Q: What does MS0 give for GeMg2Sc (P4/mmm)?
A: The density of states within about 0.2 eV of the Fermi level is 0.344 states/eV per atom and the mean Fermi velocity is 6.909 10⁵ m/s.

Task: estimate the LDA result for Al3Cu2 (P-3m1).
Answer: density of states within about 0.2 eV of the Fermi level 0.240 states/eV per atom

Q: What does MS2 give for AsCaRh (P-6m2)?
A: The density of states within about 0.2 eV of the Fermi level is 0.736 states/eV per atom and the mean Fermi velocity is 4.665 10⁵ m/s.

Q: What does HSE06 give for GaN2SnZr4 (P-6m2)?
A: The density of states within about 0.2 eV of the Fermi level is 0.374 states/eV per atom.

Q: What does HSE06 give for GeTa2 (I4/mcm)?
A: The density of states within about 0.2 eV of the Fermi level is 0.434 states/eV per atom.

Q: What does r2SCAN+SOC give for GaNScY2 (P4/mmm)?
A: The density of states within about 0.2 eV of the Fermi level is 0.440 states/eV per atom.

Task: estimate the r2SCAN+rVV10 result for HfVS2Te2 (P-3m1) (on the lattice of HfSnS2Te2).
Answer: density of states within about 0.2 eV of the Fermi level 0.668 states/eV per atom, spin polarisation near the Fermi level 84.04 % and largest spin moment on one atom 1.700 μB

Task: estimate the PBEsol result for Li2Zn (Cmcm).
Answer: density of states within about 0.2 eV of the Fermi level 0.394 states/eV per atom

Q: What does PBEsol give for Au2B (Pnnm) (fixed Pt2B cell)?
A: The density of states within about 0.2 eV of the Fermi level is 0.463 states/eV per atom.

Q: What does optB88-vdW give for Pd3Zn (P-6m2) (on the lattice of Cu3Zn)?
A: The density of states within about 0.2 eV of the Fermi level is 0.717 states/eV per atom and the mean Fermi velocity is 4.765 10⁵ m/s.

Q: What does r²SCAN give for Ge5Pb3 (R3m)?
A: The density of states within about 0.2 eV of the Fermi level is 0.331 states/eV per atom.

Q: What does vdW-DF2 give for GeS4Se2V2 (P-3m1)?
A: The density of states within about 0.2 eV of the Fermi level is 0.443 states/eV per atom, the spin polarisation near the Fermi level is 77.31 % and the largest spin moment on one atom is 1.145 μB.

Task: estimate the vdW-DF-cx result for Al3GaN2Sb2 (P3m1).
Answer: density of states within about 0.2 eV of the Fermi level 0.226 states/eV per atom

Task: estimate the HSE06 result for LaMo5 (P4/mmm).
Answer: density of states within about 0.2 eV of the Fermi level 0.747 states/eV per atom

Q: What does HSE06 give for C4NbTaW2 (Pmmm) (fixed Ti2TaNbC4 cell)?
A: The density of states within about 0.2 eV of the Fermi level is 0.332 states/eV per atom.

Q: What does HSE06 give for GeSi3TaW (Cm)?
A: The density of states within about 0.2 eV of the Fermi level is 0.195 states/eV per atom.